Simulation summary

At the r2SCAN level, Mg at the Σ7 (321)[-111] symmetric tilt grain boundary in fcc Ir (substituting for Ir, 3.62 solute atoms per nm²) (remark: the solute changed the boundary's structure) shows a minimum Mg-Ir internuclear distance of 2.66 angstrom, a Mg solute Bader net charge of 1.65 e and a Δδn (normal expansion, relative to clean GB) of 0.07 angstrom.